DFT results

Al3GeIrSnY3 (P-6), +0.75% strain applied along the [11-20] axis by r²SCAN → electronic DOS in a window of about ±0.2 eV centered on the Fermi energy 0.250 states/eV per atom, E(ε) − E(0) 0.429 meV/atom, stress along the uniaxial loading direction (positive for tension) 0.913 GPa
FeLaO6SnSr (Pc) by GGA-PBEsol (remark: not the ground state) → polycrystalline shear modulus in the Voigt-Reuss-Hill approximation 71.28 GPa, Young's modulus (Voigt–Reuss–Hill average) 186.3 GPa, max. atomic spin moment ms 3.879 μ_B, ν_VRH 0.307, polycrystalline longitudinal sound velocity 6.269 km s⁻¹, polycrystalline transverse sound velocity 3.309 km s⁻¹
H2O3Sn2 (R-3) by LDA → V/N 12.3 Å^3/atom
Co3Ge4IrNi4 (P3m1) by rMS-RPBEl (remark: doubtful: it includes the strain energy of another functional's geometry) → E_form -0.20 eV atom⁻¹
CdF6Pt (P-31c) by SevenNet-0 (machine-learned potential) → polycrystalline shear modulus in the Voigt-Reuss-Hill approximation 13.48 GPa, Young's modulus (Voigt–Reuss–Hill average) 35.88 GPa, single-crystal elastic constant C11 44.73 GPa, single-crystal elastic constant C12 24.57 GPa, single-crystal elastic constant C13 31.09 GPa, single-crystal elastic constant C33 63.36 GPa
Ag2AuCu5In6Sn2 (Fmm2) by r²SCAN-L → calculated E_gap 0.00 eV
Ag9Cu3Sn4 (Pm), (010) plane strained biaxially by -4.5%, remaining dimensions unchanged by r²SCAN → mean nearest-neighbor separation 2.738 Å, shortest Ag–neighbor distance in the first coordination shell 2.673 Å, maximum first-shell bond length around silver 3.020 Å
BMn6Zr2 (Fm-3m) by SevenNet-0 (machine-learned potential) → lowest zone-center optical phonon frequency (negative if imaginary) 76.58 cm-1